Calculations on BiLiBr<sub>6</sub> (R-3) with r²SCAN+rVV10 yield a theoretical band gap E<sub>g</sub> of 0.12 eV.

With r2SCAN, we obtain for Co2ZnIn5 (Pnnm) a theoretical band gap E<sub>g</sub> of 0.00 eV.

Calculations on Sn<sub>11</sub>Pd<sub>4</sub>Li<sub>3</sub> (Amm2) with r2SCAN yield a theoretical band gap E<sub>g</sub> of 0.00 eV.

With DD-r²SCANH with spin-orbit coupling, we obtain for ZnBe2MoN4 (I-4) a theoretical band gap E<sub>g</sub> of 3.46 eV.

Calculations on Sb2PoTe2 (R-3m) with HSE06 yield a theoretical band gap E<sub>g</sub> of 0.13 eV.

With HSE06, we obtain for Sb3O4F (P2/c) a theoretical band gap E<sub>g</sub> of 3.58 eV.

Calculations on Ga<sub>2</sub>AgLiS<sub>4</sub> (I-4) with HSEsol yield a theoretical band gap E<sub>g</sub> of 3.20 eV.

Calculations on GaMgY (P-62m) with r2SCAN yield a theoretical band gap E<sub>g</sub> of 0.00 eV.

Calculations on PbCdCa (P-62m) with r2SCAN yield a theoretical band gap E<sub>g</sub> of 0.00 eV.

Measurements on WO3 (P21/c) find a band gap of 2.6 eV. With HSE06, we obtain for tungsten(VI) oxide (WO<sub>3</sub>) (R3c) a theoretical band gap E<sub>g</sub> of 3.64 eV.

With HSE06, we obtain for NaK<sub>5</sub>O<sub>2</sub>Br<sub>2</sub> (Amm2) a theoretical band gap E<sub>g</sub> of 2.50 eV.

Calculations on BiNa<sub>2</sub>O<sub>2</sub>Cl (P2/c) with HSE06+D3 yield a theoretical band gap E<sub>g</sub> of 2.60 eV.